First-principles data

Q: What does r2SCAN+U give for Ca2FeOsO6 (space group P21/m)?
A: The net magnetic moment μ is 0.0 μB/atom.

Task: estimate the r2SCAN+rVV10 result for monoclinic Rb₂NaSbSeS₃ (space group #8).
Answer: net magnetic moment μ 0.0 μB/atom

Q: What does DFT (r2SCAN) give for monoclinic MnScN₂ (space group #12) (remark: the magnetic order is undecided)?
A: The net magnetic moment μ is 0.0 μB/atom.

Q: What does DFT (r2SCAN) give for tetragonal Cs₂PbSi (space group #88)?
A: The net magnetic moment μ is 0.0 μB/atom.

Q: What does DFT (PBEsol) give for monoclinic ScC (scandium monocarbide) (space group #15)?
A: The net magnetic moment μ is 0.0 μB/atom.

Task: estimate the r2SCAN+U+rVV10 result for orthorhombic MoOF₂ (space group #63).
Answer: net magnetic moment μ 0.0 μB/atom

Task: estimate the DFT (r2SCAN) result for tetragonal Ni₅Si₂B (space group #140).
Answer: net magnetic moment μ 0.0 μB/atom

Task: estimate the r2SCANh result for Mg5WC4 (space group Pmmn).
Answer: net magnetic moment μ 0.0 μB/atom

Task: estimate the DFT (r2SCAN) result for rhombohedral Hf₂ZrTiN₄ (space group #166).
Answer: net magnetic moment μ 0.0 μB/atom

Q: What does DFT (r2SCAN) give for tetragonal Th₂CdP₂O₂ (space group #115)?
A: The net magnetic moment μ is 0.0 μB/atom.

Task: estimate the DFT (r2SCAN) result for Zr3NiRuRhIn3 (space group P-6).
Answer: net magnetic moment μ 0.0 μB/atom

Task: estimate the DFT (r2SCAN) result for cubic V₂WRe (space group #225).
Answer: net magnetic moment μ 0.0 μB/atom

Q: What does DFT (r2SCAN) give for trigonal Ti₃Si₂N₆ (space group #164)?
A: The net magnetic moment μ is 0.0 μB/atom.

Q: What does r2SCAN+rVV10 give for rhombohedral LiIn₂Al₃S₈ (space group #160)?
A: The net magnetic moment μ is 0.0 μB/atom.

Q: What does r2SCAN+rVV10 give for tetragonal La₂PoTe₃ (space group #115)?
A: The net magnetic moment μ is 0.0 μB/atom.

Q: What does DFT (r2SCAN) give for tetragonal ScTi₄N₄ (space group #87)?
A: The net magnetic moment μ is 0.0 μB/atom.

Q: What does DFT (r2SCAN) give for monoclinic Tl₂BiInS₄ (space group #12)?
A: The net magnetic moment μ is 0.0 μB/atom.

Q: What does DFT (PBEsol) give for hexagonal InSn₄ (space group #191)?
A: The net magnetic moment μ is 0.0 μB/atom.

Q: What does DFT (r2SCAN) give for BC (space group Fm-3m)?
A: The net magnetic moment μ is 0.0 μB/atom.

Task: estimate the r2SCAN+rVV10 result for orthorhombic Cs₄SCl₂ (space group #65).
Answer: net magnetic moment μ 0.0 μB/atom

Task: estimate the r2SCAN+rVV10 result for tetragonal LiBe₂InTe₄ (space group #82).
Answer: net magnetic moment μ 0.0 μB/atom

Q: What does DFT (r2SCAN) give for tetragonal CaHfSb (space group #129)?
A: The net magnetic moment μ is 0.0 μB/atom.

Q: What does DFT (r2SCAN) give for Fe2OsBe2Si3 (space group P4/mmm)?
A: The net magnetic moment μ is 0.0 μB/atom.

Task: estimate the DFT (r2SCAN) result for monoclinic Ga₄NbO₈ (space group #12).
Answer: net magnetic moment μ 0.0 μB/atom

Q: What does DFT (r2SCAN) give for orthorhombic Li₇Si₂B₁₈ (space group #38)?
A: The net magnetic moment μ is 0.0 μB/atom.

Q: What does hybrid DFT (HSE06) give for Pb2Al2O5 (space group Pbcn)?
A: The net magnetic moment μ is 0.0 μB/atom.

Task: estimate the r2SCAN+rVV10 result for monoclinic CsHgGaS₃ (space group #15).
Answer: net magnetic moment μ 0.0 μB/atom

Q: What does r2SCAN+U give for triclinic Co₃Mn₇O₁₁ (space group #1)?
A: The net magnetic moment μ is 0.1 μB/atom.

Task: estimate the DFT (r2SCAN) result for CaTa2SbO3N3 (space group R3).
Answer: net magnetic moment μ 0.0 μB/atom

Q: What does DFT (r2SCAN) give for LaTiO2N (space group I212121)?
A: The net magnetic moment μ is 0.0 μB/atom.

Q: What does r2SCAN+U give for CuMg5O6 (space group C2) (remark: the magnetic order is undecided)?
A: The net magnetic moment μ is 0.0 μB/atom.

Task: estimate the DFT (PBEsol) result for V5B2S2 (space group Cmce).
Answer: net magnetic moment μ 0.0 μB/atom